DFT results

Q: What does LAK ΔSCF on r2SCAN geometries give for a metal with a share of the trapped electrons at an O vacancy (charge 0) in amorphous mixed oxide of indium, gallium and zinc in the atomic proportions 5:1:3 (remark: not checked against measurements; a learned potential made the glass; some sites may ionize in a larger cell; some sites aren't minima in HSE06)?
A: The mean In 3d core-level binding-energy shift over 22 In sites (relative to the In mean in the defect-free film) is -0.27 eV, the In 3d XPS binding-energy shift from the element's average in the defect-free film (lowest of 22 sites occupied by In) is -0.74 eV, the Eb(In 3d, highest of 22 In sites) − Eb(In 3d, defect-free film mean) is 0.16 eV, the site-to-site variation (1σ) in the In 3d core-level shift across the 22 sites where the atom in question is In is 0.25 eV and the In 3d ⟨ΔEb⟩ over the 9 sites with bonds to 4 O (zero at the mean In binding energy of the film without defects) is -0.26 eV.

Q: What does HSE06 ΔSCF on r2SCAN geometries give for an In atom (neighbours O at 2.10, 2.12, 2.20 and 2.28 Å; H at 1.79 Å; nearest metal Ga at 3.15 Å; 1.79 Å from the defect) at an O vacancy holding one H (charge -1; as H on metal; the missing O was bonded to 2 In and 2 Zn; nearest metals Zn at 1.7 Å, In at 1.8 Å, Zn at 2.0 Å, In at 2.4 Å and In at 3.5 Å) in amorphous In-Ga-Zn oxide (In:Ga:Zn = 2:1:3) (remark: not checked against measurements; a learned potential made the glass; it may ionize in a larger cell; metals trap two of the electrons, and in HSE06 such forms are almost never as stable as charge +1; without the cell's charged background, about 0.2 eV higher per unit of positive charge)?
A: The In 3d core-level binding energy shift relative to the In average in the defect-free film is -0.13 eV.

Q: What does HSE06 ΔSCF on r2SCAN geometries give for the metal atom (of those within 4 Å) whose 1s level changes most at interstitial H (charge +1) in amorphous In-Ga oxide (In:Ga = 2:1) (remark: not checked against measurements; a learned potential made the glass; without the cell's charged background, about 0.2 eV higher per unit of positive charge; some sites include a lasting rearrangement of the glass)?
A: The mean In 3d core-level binding-energy shift over 19 In sites (relative to the In mean in the defect-free film) is 0.18 eV, the In 3d XPS binding-energy shift from the element's average in the defect-free film (lowest of 19 sites occupied by In) is -0.26 eV, the Eb(In 3d, highest of 19 In sites) − Eb(In 3d, defect-free film mean) is 0.50 eV, the In 3d ⟨ΔEb⟩ over the 5 sites with bonds to 5 O (zero at the mean In binding energy of the film without defects) is 0.21 eV and the In 3d ⟨ΔEb⟩ over the 14 sites with bonds to 6 O (zero at the mean In binding energy of the film without defects) is 0.17 eV.

Task: estimate the r2SCAN ΔSCF result for an In atom (neighbours O at 2.04, 2.15, 2.30, 2.34 and 2.39 Å; H at 1.85 Å; nearest metal Zn at 3.03 Å; 1.85 Å from the defect) at an O vacancy holding two H (charge 0; as two H on metals; the missing O was bonded to 2 In and 1 Zn; nearest metals Zn at 2.0 Å, In at 2.1 Å, Zn at 2.9 Å, In at 3.1 Å and Zn at 3.4 Å) in amorphous mixed oxide of indium, gallium and zinc in the atomic proportions 2:1:2 (remark: not checked against measurements; a learned potential made the glass; includes a lasting rearrangement of the glass).
Answer: In 3d core-level binding energy shift relative to the In average in the defect-free film 0.00 eV